Calculated properties

ScCu2Ga/β-Ga2O3(100)
functional: r²SCAN
interface energy: -2.95 J/m²

Pt5Ga3/3C-SiC(110)
functional: r²SCAN
interface energy: 0.65 J/m²

ScSi/ZnTe(110)
functional: r²SCAN
interface energy: 0.14 J/m²

Li on GaSb(001)
functional: r²SCAN
interface energy: -2.93 J/m²

NiGa/GaSb(100)
functional: r²SCAN
interface energy: 0.80 J/m²

ZrN/α-Ga2O3(0001)
functional: r²SCAN
interface energy: -1.97 J/m²

ZrSi2/Si(110), with interfacial Pd
functional: r²SCAN
interface energy: 0.81 J/m²

Mo3Si on Si(110), with segregated Li
functional: r²SCAN
interface energy: 1.05 J/m²

RuGa/AlAs(001)
functional: r²SCAN
interface energy: 0.86 J/m²

Y3Si5/AlSb(001)
functional: r²SCAN
interface energy: 0.38 J/m²

ZrCr2 on ZnO(10-10)
functional: r²SCAN
interface energy: -1.65 J/m²

Nb5Si3/3C-SiC(110)
functional: r²SCAN
interface energy: 2.51 J/m²

Ti2AlN/InAlP2(001)
functional: r²SCAN
interface energy: 0.01 J/m²

V3Si/BeTe(001)
functional: r²SCAN
interface energy: 1.36 J/m²

Au2Bi/4H-SiC(000-1)
functional: r²SCAN
interface energy: 1.20 J/m²

V2Ga5/6H-SiC(0001)
functional: r²SCAN
interface energy: 1.74 J/m²

Zr3Ga2 on β-Ga2O3(001)
functional: r²SCAN
interface energy: -1.57 J/m²

NbB2/InAlP2(001)
functional: r²SCAN
interface energy: 1.03 J/m²

Pd2Ge/AlAs(110)
functional: r²SCAN
interface energy: 0.92 J/m²

Gd on CdS(0001)
functional: r²SCAN
interface energy: -4.40 J/m²

Au3In/diamond(110)
functional: r²SCAN
interface energy: 4.64 J/m²

IrTe2/Si(111)
functional: r²SCAN
interface energy: 0.12 J/m²

V3Pt/GaAs(100)
functional: r²SCAN
interface energy: 0.83 J/m²

ZrRuSi on Si(001)
functional: r²SCAN
interface energy: 1.00 J/m²

TiAl2/Si(111)
functional: r²SCAN
interface energy: 0.88 J/m²

Nb5Si3/Si(100), with interfacial Sb
functional: r²SCAN
interface energy: 1.56 J/m²

Ca/O-terminated diamond(100)
functional: r²SCAN
interface energy: -4.39 J/m²

LaSi2/CdZnTe2(001)
functional: r²SCAN
interface energy: -0.74 J/m²

VPt2 on β-Ga2O3(001)
functional: r²SCAN
interface energy: 1.57 J/m²

YPd3/AlGaN2(000-1)
functional: r²SCAN
interface energy: 1.54 J/m²

Y2In/GaN(000-1)
functional: r²SCAN
interface energy: -0.46 J/m²

Al on Cd2SeTe(110)
functional: r²SCAN
interface energy: 0.66 J/m²